DFT results

Calculations on a (100)-oriented tetragonal Co3Cu4 surface [I4mm] (5.0 Å thick film) with r2SCAN (remark: doubtful: the cells may differ in a second way, such as a distortion that only some of them made, so their differences needn't come from the stated change) yield a work function of 4.56 eV. Calculations on v_As^× (site 8 of 8) in monoclinic ordered Ga0.375Al0.625As [Pm] (relative to the pure elements, supercell of 32 atoms) with HSE06 (remark: doubtful: it includes the strain energy of another functional's geometry) yield a formation energy of 4.07 eV. With PBEsol, we obtain for a (11-20)-oriented hexagonal Cr3N surface [P6322] (6.9 Å thick film) a surface energy of 3.26 J/m². Calculations on Ga_Hg (site 2 of 2) in monoclinic ordered Cd0.2Hg0.8Te [Cm] (substituted fraction x = 1/12) with optB86b-vdW (remark: doubtful: it includes the strain energy of another functional's geometry) yield a substitution energy of -0.04 eV.